Calculated properties

| Crystal | Space group | System | Theory | Remark | Result | experiment |
|---|---|---|---|---|---|---|
| chalcopyrite AgAlS2 | I-42d, No. 122 | - | HSE06 hybrid DFT | doubtful: two programs disagree under PBEsol | mean NN distance 2.338 Å; c 10.38 Å | a = 5.707, c = 10.28 Å (chalcopyrite, 298 K) |
| MgCd2Al | Cmcm, No. 63 | - | DFT (PBEsol) | doubtful: differences from other cells or methods may come from unequal k-meshes, smearings or other settings | mean NN distance 2.925 Å; unit cell dimension a 3.071 Å; b-axis length 11.46 Å; c 9.098 Å; mean bond length at the Al site for 11-fold coordination 2.972 Å | - |
| TlInSb4 | P6/mmm | 2 + 2 superlattice | r2SCAN meta-GGA | doubtful: the k-mesh, or the interpolation on it, may be too coarse | mean NN distance 3.122 Å; unit cell dimension a 5.602 Å; c 12.58 Å; mean bond length at the Tl site for 14-fold coordination 3.544 Å; mean bond length at the In site for 14-fold coordination 3.521 Å | - |